We ran r2SCAN+rVV10 on SrCaCuO2Br2 (I4mm, #107) and found that its electron effective mass in the ab plane is 0.79 mₑ.

We ran r2SCAN+rVV10 on CsBaPaS4 (I4mm, #107) and found that its cell volume per atom is 32.0 Å3/atom.

We ran HSE06 on CsK2UF8 (I4/mmm, #139) and found that its calculated E_g^dir is 3.41 eV.

We ran r2SCAN+rVV10 on Ba2AsN2 (C2/m, #12) and found that its average electron effective mass is 0.61 mₑ.

We ran r2SCAN+rVV10 on Cs2ZnCrS4 (Fddd, #70) and found that its average atomic basin volume of cesium from Bader analysis is 38.2 Å³, its average atomic basin volume of zinc from Bader analysis is 13.0 Å³, its average atomic basin volume of chromium from Bader analysis is 10.4 Å³ and its average atomic basin volume of sulfur from Bader analysis is 33.8 Å³.

When Ba3ZrV2O9 (C2) is calculated with r2SCAN+U, the enthalpy of formation is -3.15 eV per atom.

We ran r2SCAN+rVV10 on La5SnBi4 (I4/m, #87) and found that its reflectance (λ = 450 nm) is 37 %, its reflectance (λ = 550 nm) is 33 %, its reflectance (λ = 633 nm) is 34 % and its reflectance (λ = 650 nm) is 34 %.

We ran r2SCAN on V5Se8 (C2/m, #12) and found that its shear modulus is 43.1 GPa, its modulus of elasticity in tension is 105 GPa, its lateral contraction ratio ν is 0.22, its density is 5.59 g/cc, its inverse volume compressibility is 62.6 GPa and its universal anisotropy index A^U is 0.20.

We ran r2SCAN+U on CaMnCmTiO6 (Pc, #7) and found that its distance to the convex hull is 26 meV/atom, its density is 7.00 g/cc, its total magnetic moment is 3 μB per formula unit and its ΔH_f (incl. SOC) is -3.138 eV per atom.

When Sc8SbAs3Te4 (R-3m, #166) is calculated with r2SCAN, the cell volume per atom is 23.6 Å3/atom.

When HfO2 (Pbcn, #60) is calculated with r2SCAN, the conduction-band density-of-states effective mass is 1.5 mₑ, the N_c at 300 K is 4.7e+19 cm⁻³, the splitting between the lowest and second-lowest conduction bands is 0.00 eV, the effective mass of holes is 3.3 mₑ, the m*_DOS,h is 3.4 mₑ and the valence band effective density of states N_v at 300 K is 1.5e+20 cm⁻³.

When RhCuZn2 (I4/mmm) is calculated with r2SCAN, the maximum ρλ over the transport axes is 14.3 ×10⁻¹⁶ Ω m².